Compound, Symmetry, Case, Functional, Remark, net spin magnetic moment per cell [μB], Highest spin moment of any atom [μB]
Fr2NaAlCl6, "Fm-3m, cubic", "Pb incorporated on the Na sublattice (PbNa), 1 out of 4", r2SCAN+rVV10, -, 1, 0.286
Ba2WO5, "Pnma, orthorhombic", "Au incorporated on the W sublattice (AuW), 1 out of 4", DFT (r2SCAN), -, 1, 0.190
RbMnI3, "P63/mmc, hexagonal", "Cu incorporated on the Mn sublattice (CuMn), 1 out of 6", TASK, -, 4, 4.508
Cs2Ca2PAs, "P4mm, tetragonal", "Na incorporated on the Ca sublattice (NaCa), 1 out of 8", DFT (PBEsol), -, 1, 0.139
MoO2Cl2, -, "N incorporated on the O sublattice (NO) (site 2 of 2) in a sheet, N doping level: 12.5%", DFT (PBEsol), -, 1, 0.321
Cd4S3Te, "R3m, rhombohedral", "As incorporated on the S sublattice (AsS) (site 2 of 3), 1 out of 12", DFT (PBEsol), "doubtful: the moment doesn't fit the electron count, so bands are partly filled on this k-mesh", 0.554, 0.067
Li3N, P6/mmm, "O substituting for N, 1 in 8", WC, "doubtful: the moment doesn't fit the electron count, so bands are partly filled on this k-mesh", 0.703, 0.011
stannite Cu2CdGeTe4, -, "Co incorporated on the Cu sublattice (CoCu), 1 out of 8", DFT (r2SCAN), "doubtful: the moment doesn't fit the electron count, so bands are partly filled on this k-mesh", 2.37, 2.119